Co4Ru3NiSi3Ge in Pm | PET-OMat-S (machine-learned potential) | bulk modulus: 210 GPa
Nb12Ta3Mo intermetallic in Amm2 | PET-OMAD-S (machine-learned potential) | bulk modulus: 158 GPa
SrMgRh4 intermetallic in F-43m | HSE12 | bulk modulus: 140 GPa
NbRu6Al5 intermetallic in Immm | MACE-MPA-0 (machine-learned potential) | bulk modulus: 216 GPa
Sc4Ge2O in I4/mmm | MACE-MPA-0 (machine-learned potential) | bulk modulus: 80 GPa
Ta4Cr3WN4 (tantalum chromium tungsten nitride) in I4mm | DFT-r2SCAN | bulk modulus: 324 GPa
infinite-layer CuBaO2 | SevenNet-0 (machine-learned potential) | bulk modulus: 94 GPa; vs measured: CuBaO2 (Im-3m): bulk modulus = 114 GPa
Fe3Ir intermetallic in Pmmn | PET-OMat-S (machine-learned potential) | bulk modulus: 262 GPa
V5Al intermetallic in Cmmm | DFT-PBEsol | bulk modulus: 179 GPa
Tl2CdGeSe4 in I-42m | DFT-PBEsol | bulk modulus: 30 GPa
ordered Mg0.5Hg0.25Zn0.25Se in I-42m | DFT-r2SCAN | bulk modulus: 53 GPa
NbHf4C2N3 in Cm | DFT-PBEsol | bulk modulus: 275 GPa
MgAg2I4 (magnesium silver iodide) in I-42m | PET-MAD-S 1.6 (machine-learned potential) | bulk modulus: 13 GPa
CaTa2O6 in C2/m | MACE-MPA-0+D3(BJ) (machine-learned potential) | bulk modulus: 100 GPa
NbMnAs (niobium manganese arsenide) in P-62m | DFT-PBEsol (remark: not the ground state) | bulk modulus: 210 GPa
ordered Ba0.25Sr0.75O2 in Fmmm | SevenNet-l3i5 (machine-learned potential) | bulk modulus: 62 GPa
Mg2Sc6O (magnesium scandium oxide) in Fm-3m | MACE-MPA-0 (machine-learned potential) | bulk modulus: 71 GPa
FeAlGe (iron aluminum germanide) in P42/mmc | DFT-HSE06 | bulk modulus: 159 GPa
FeCoGa intermetallic in I4mm | DFT-r2SCAN (remark: doubtful) | bulk modulus: 151 GPa
Zr3Nb2N5 (zirconium niobium nitride) in C2/m | DFT-PBEsol | bulk modulus: 287 GPa
CaSiN2 in I-42d | DFT-PBEsol | bulk modulus: 143 GPa
MgAgCu2 intermetallic in I-4m2 | DFT-PBEsol | bulk modulus: 107 GPa
NbW3Mo6 intermetallic in P21/m | DFT-PBEsol | bulk modulus: 282 GPa
Zr3Cr2N5 (zirconium chromium nitride) in C2/m | DFT-PBEsol | bulk modulus: 255 GPa